Simulation summary

BaYIn2 (P4/mmm, No. 123), (110) surface plane, 13.8 Å thick layer; GAM; electronic DOS in a window of about ±0.2 eV centered on the Fermi energy 0.840 states/eV per atom
SrAgSi (P63/mmc, No. 194), Ga substitutional on Si, 1 out of 8; DFT-PBEsol; electronic DOS in a window of about ±0.4 eV centered on the Fermi energy 0.719 states/eV per atom
LaHf2Ir2 (I4/mmm, No. 139), (100) surface plane, 8.9 Å thick layer; DFT-PBEsol; vacuum work function 3.74 eV
Ti6CSb2 (Fm-3m, No. 225); DFT-r2SCAN; formation enthalpy -0.57 eV per atom
LiCaCoH6 (F-43m, No. 216); DFT-r2SCAN; average volume per atom 8.5 Å³/atom
BaPdGa6 (P4/mmm, No. 123); DFT-HSE06; electronic DOS in a window of about ±0.4 eV centered on the Fermi energy 0.258 states/eV per atom
Cd3STe2 (P3m1, No. 156), neutral Te vacancy (site 4 of 4), cell size N_atoms = 48; RS-DDH; theoretical largest gap near EF 1.087 eV; theoretical occupied-unoccupied gap 1.087 eV
Co5Ni2 (C2/m, No. 12); DFT-PBEsol; longitudinal acoustic velocity (polycrystalline average) 6.524 km/s; polycrystalline transverse sound velocity 3.573 km/s; elastic-constant Debye temperature TD 543.4 K
TaRuPd2 (P4/mmm, No. 123); DFT (LDA); electronic DOS in a window of about ±0.4 eV centered on the Fermi energy 0.659 states/eV per atom
CsK2Br3 (Immm), (010) surface, 13.7 Å film; DFT-r2SCAN; electron affinity 1.07 eV
Ir2B3 (P63/mmc, No. 194); DFT-PBEsol; electronic DOS in a window of about ±0.2 eV centered on the Fermi energy 0.234 states/eV per atom; polycrystalline shear modulus in the Voigt-Reuss-Hill approximation 118.8 GPa; isotropic Young's modulus in the Voigt–Reuss–Hill (VRH) scheme 315.7 GPa; elastic tensor component C11 384.7 GPa; elastic tensor component C12 235.0 GPa; elastic tensor component C13 205.2 GPa
ScPt2Ge (Cmcm); PET-OMAD-S (machine-learned potential); average volume per atom 16.3 Å³/atom
Rb2ZrCl4Br2 (C2/m), Y substituting for Zr, 1 in 4; MACE-MPA-0+D3(BJ) (machine-learned potential); ΔE_sub -0.70 eV
Sn2As2Te5 (P-3m1, No. 164); HISS; theoretical largest gap near EF 0.306 eV; theoretical occupied-unoccupied gap 0.306 eV
Al5P4As (Cm), (010) surface, 5.8 Å film; DFT-r2SCAN; electron affinity 5.04 eV
BaNbNiAs2 (I-4m2, No. 119), neutral native Ni interstitial, cell size N_atoms = 25; DFT (LDA); electronic DOS in a window of about ±0.4 eV centered on the Fermi energy 0.552 states/eV per atom
delta-Pd2Al3, (11-20) surface plane, 6.3 Å thick layer; DFT-HSE06; theoretical VBM–CBM gap 0.00 eV
AgCu2Al (P4mm), neutral Cu vacancy (9-fold site), 32-atom cell; DFT-r2SCAN; electronic DOS in a window of about ±0.4 eV centered on the Fermi energy 0.264 states/eV per atom
RuCuAl3 (I4mm), (110) surface, 4.4 Å film; DFT-PBEsol (remark: doubtful); electronic DOS in a window of about ±0.2 eV centered on the Fermi energy 0.503 states/eV per atom
Y2NbVSe8 (I-4, No. 82); vdW-DF; theoretical VBM–CBM gap 0.31 eV
Pb2CdSnS4 (Pmm2, No. 25); DFT-r2SCAN; unit cell dimension a 4.067 angstrom; b 5.865 angstrom; cell parameter along the c axis 8.222 angstrom
Co3Al4 (R-3m, No. 166), (0001) surface plane, 19.2 Å thick layer; DFT-PBEsol; surface energy per unit area 1.85 J/m^2
Fe3Co2Ni (P3m1), (11-20) surface, 6.1 Å film; DFT-r2SCAN (remark: not the ground state); surface energy per unit area 2.37 J/m^2
La6In2Al (P-62m, No. 189), (10-10) surface plane, 14.6 Å thick layer; DFT (LDA); electronic DOS in a window of about ±0.2 eV centered on the Fermi energy 1.485 states/eV per atom
Ba2NiPd3P8 (P-4m2); DFT-HSE06; formation enthalpy -0.77 eV per atom
CoPtNi2 (I4/mmm), (100) surface, 9.0 Å film; optB88-vdW (remark: doubtful: it includes the strain energy of another functional's geometry); surface energy per unit area 2.47 J/m^2
In5S7 (C2/m, No. 12), Te substitutional on S (site 3 of 4), 1 out of 21; DFT-PBEsol; electronic DOS in a window of about ±0.4 eV centered on the Fermi energy 0.165 states/eV per atom
infinite-layer SrCuO2, Te substitutional on Cu, 1 out of 8; r2SCAN-L (remark: doubtful: it includes the strain energy of another functional's geometry); ΔE_sub 0.45 eV
Ni3CuSn3 (Cm, No. 8), (010) surface plane, 8.1 Å thick layer; DFT (LDA); electronic DOS in a window of about ±0.2 eV centered on the Fermi energy 0.642 states/eV per atom
SrPd4Bi2 (P42/mnm); DFT-PBEsol; electronic DOS in a window of about ±0.4 eV centered on the Fermi energy 0.535 states/eV per atom; polycrystalline shear modulus in the Voigt-Reuss-Hill approximation 28.79 GPa; isotropic Young's modulus in the Voigt–Reuss–Hill (VRH) scheme 78.71 GPa; elastic tensor component C11 109.6 GPa; elastic tensor component C12 83.61 GPa; elastic tensor component C13 90.23 GPa
ZrRhZnIn (F-43m, No. 216), neutral Zn-on-In antisite, cell size N_atoms = 32; DFT (LDA); electronic DOS in a window of about ±0.4 eV centered on the Fermi energy 0.459 states/eV per atom
TiAu2 (I4/mmm, No. 139), Mn substitutional on Ti, 1 out of 9; BLYP; electronic DOS in a window of about ±0.4 eV centered on the Fermi energy 0.670 states/eV per atom; spin polarisation near the Fermi level 21.73 %; M_tot per cell 6.977 μ_B; maximum local spin moment 4.028 μ_B